crystal & symmetry & case & functional & result \\
\hline
TlAsSe2 & P1 & thallium vacancy (V_{Tl}) & r2SCAN, against HSE06's band edges & defect's acceptor level, above the valence-band top 0.46 eV; defect's deepest level, from the nearer band edge 0.46 eV \\
spinel HgAl$_2$S$_4$ & - & H$_{i}$ defect & r2SCAN, against HSE06's band edges & defect's acceptor level, above the valence-band top 2.37 eV \\
beta-carborundum & - & Sc$_{Si}$ defect & r2SCAN, against HSE06's band edges & defect's acceptor level, above the valence-band top 0.73 eV; defect's deepest level, from the nearer band edge 0.73 eV \\
antifluorite Li2Te & Fm-3m & interstitial H & r2SCAN, against HSE06's band edges & defect's acceptor level, above the valence-band top 1.51 eV; defect's deepest level, from the nearer band edge 1.51 eV \\